{"formula": "VPdNi2Ge2", "sg": "P4mm", "case": "at 5 GPa", "xc": "GGA-PBEsol", "minimum optical phonon frequency ω_min at the Γ point (imaginary modes negative) [cm^-1]": 102.5}
{"formula": "rhombohedral BaTiO₃", "sg": "R3m", "case": "+1% biaxial strain in the (10-10) plane", "measured": "unstrained BaTiO3 (tetragonal, P4mm): smallest direct gap 3.05 eV (single crystal, 298 K, from k^2 extrapolation, optical absorption edge)", "xc": "RS-DDH", "calculated E_g^dir [eV]": 4.325}
{"formula": "rhombohedral CoGa", "sg": "R3̄m", "xc": "HSE", "D(E) averaged from about 0.4 eV below to about 0.4 eV above E_F [states/eV per atom]": 0.328}
{"formula": "monoclinic Sr₄ZnCdAs₄", "sg": "Cm", "xc": "PET-OMat-S (machine-learned potential)", "enthalpy of formation [eV per atom]": -0.95}
{"formula": "trigonal HfZrSe₂Te₂", "sg": "P3̄m1", "xc": "r2SCAN+D3(BJ)", "mean atomic volume [A^3/atom]": 27.9}
{"formula": "SrCuGa", "sg": "P63/mmc", "xc": "GGA-PBEsol", "mean atomic volume [A^3/atom]": 22.9}
{"formula": "rhombohedral BSe", "sg": "R3̄m", "case": "+0.8% biaxial strain in the (0001) plane", "xc": "HSE06+D3(BJ)", "calculated E_g^dir [eV]": 3.819, "energy relative to the unstrained structure [meV/atom]": 1.688, "half-trace of the in-plane stress tensor (compression negative) [GPa]": 2.309}
{"formula": "fergusonite LuTaO₄", "sg": "C2/c", "xc": "MACE-MPA-0 (machine-learned potential)", "enthalpy of formation [eV per atom]": -3.46}
{"formula": "rhombohedral SrZrO₃", "sg": "R3̄c", "xc": "GGA-PBEsol", "minimum optical phonon frequency ω_min at the Γ point (imaginary modes negative) [cm^-1]": -47.45, "mean electronic dielectric constant ε_∞": 4.660, "zero-frequency electronic refractive index (directional average)": 2.159, "birefringence Δn (n_e − n_o)": -0.033}
{"formula": "monoclinic NiP₂O₆", "sg": "C2/m", "xc": "vdW-DF", "remark": "doubtful: it includes the strain energy of another functional's geometry", "enthalpy of formation [eV per atom]": -1.59}
{"formula": "cubic InBi", "sg": "F4̄3m", "xc": "GGA-PBEsol", "K_0 [GPa]": 36}
{"formula": "trigonal SrCu₂Te₂", "sg": "P3̄m1", "xc": "GGA-PBEsol", "hole effective mass (harmonic mean over directions) [mₑ]": 0.190}
{"formula": "AlB2-type TiB₂", "xc": "PET-MAD-S 1.6 (machine-learned potential)", "remark": "without LO-TO splitting", "top zone-centre optical mode [cm^-1]": 810}
{"formula": "tetragonal TaNi", "sg": "P4/mmm", "case": "on the lattice of TaPt", "xc": "r²SCAN", "D(E) averaged from about 0.2 eV below to about 0.2 eV above E_F [states/eV per atom]": 0.874, "⟨v_F⟩ [10⁵ m/s]": 4.352, "spin polarisation near the Fermi level [%]": -1.07, "highest spin magnetic moment among all atomic sites [μ_B]": 0.316}
{"formula": "TiIrRhCu", "sg": "Pmmm", "xc": "HSE", "D(E) averaged from about 0.2 eV below to about 0.2 eV above E_F [states/eV per atom]": 0.651, "⟨v_F⟩ [10⁵ m/s]": 3.623}
{"formula": "rhombohedral ThOsH₆", "sg": "R3̄m", "xc": "r²SCAN", "ε_s": 47.3}